Computed values

Compound; Space group; Case; Method; Result
NbNiAl2; I-4m2; -; DFT (PBEsol); "density of states within about 0.4 eV of the Fermi level 0.815 states/eV per atom; shear modulus (Hill average) 48.70 GPa; Young's modulus (Hill average) 132.0 GPa; elastic constant C11 191.7 GPa; elastic constant C12 160.6 GPa; elastic constant C13 116.5 GPa"
cubic Ti3TaN; Pm-3m, cubic; -; AM05; density of states within about 0.4 eV of the Fermi level 0.679 states/eV per atom
hexagonal Ni6HfGe4; P-6m2, hexagonal; Fe-on-Ni substitution (11-fold site), 1 in every 18 substituted; r2SCAN meta-GGA; density of states within about 0.4 eV of the Fermi level 0.499 states/eV per atom
tetragonal Pd5CuAs; P4/mmm, tetragonal; neutral missing Pd atom (11-fold site), 28 atoms per supercell; r²SCAN-L; density of states within about 0.4 eV of the Fermi level 0.581 states/eV per atom
HfV8Mo3; P3m1; Mn substituting for V (site 4 of 4), 1 in 24; DFT (PBEsol); density of states within about 0.4 eV of the Fermi level 0.845 states/eV per atom
monoclinic TiPt2CuAl2; P2/m, monoclinic; neutral Ti on the Pt site (13-fold site), 36 atoms per supercell; HSE06 hybrid DFT; density of states within about 0.4 eV of the Fermi level 0.344 states/eV per atom
Fe7Ir; P4/mmm; Ag substituting for Ir, 1 in 4; r²SCAN+rVV10; "density of states within about 0.4 eV of the Fermi level 0.629 states/eV per atom; spin polarisation near the Fermi level -47.81 %; net spin moment of the cell 78.58 μB; largest spin moment on one atom 2.926 μB"
trigonal Ti2Pd3In; P-3m1, trigonal; Sc-on-Ti substitution (next to 3 In, 8 Pd and 3 Ti), 1 in every 12 substituted; GAM; density of states within about 0.4 eV of the Fermi level 1.159 states/eV per atom
cubic TiMoCoAl; F-43m, cubic; Nb-on-Ti substitution, Nb doping level: 12.5%; r2SCAN meta-GGA; "density of states within about 0.4 eV of the Fermi level 0.640 states/eV per atom; spin polarisation near the Fermi level 1.18 %; net spin moment of the cell 29.86 μB; largest spin moment on one atom 1.852 μB"
rhombohedral Ti5C3P2; R-3m, rhombohedral; -; DFT (PBEsol); density of states within about 0.4 eV of the Fermi level 0.441 states/eV per atom
monoclinic Pd3Ni5Ge4; Pm, monoclinic; neutral C interstitial, 24 atoms per supercell; DFT (PBEsol); density of states within about 0.4 eV of the Fermi level 0.479 states/eV per atom
monoclinic Ta2Se3S3; Pm, monoclinic; -; r²SCAN+rVV10; density of states within about 0.4 eV of the Fermi level 0.174 states/eV per atom